| Crystal | System | Functional | Remark | Result |
|---|---|---|---|---|
| GaN (wurtzite) | (0001) film at +2% biaxial strain | DFT (PBEsol) | the same calculation in r2SCAN+rVV10 missed its lab check | ordinary component of the high-frequency dielectric tensor, E ⊥ c 6.06; ε$_∞$,∥ 6.09 |
| amorphous multicomponent oxide with In, Ga and Zn cations in a mole ratio of 2:1:1 | O atom (bonded to 1 In, 1 Ga and 1 Zn; 3.58 Å from the defect) at an O vacancy (charge 0; the missing O was bonded to 2 In and 2 Zn; nearest metals Zn at 1.6 Å, Zn at 1.9 Å, In at 2.1 Å, In at 2.5 Å and Ga at 3.4 Å) | LAK on r2SCAN geometries | such values missed their lab check; a learned potential made the glass | ¹⁷O C_Q 4.95 MHz |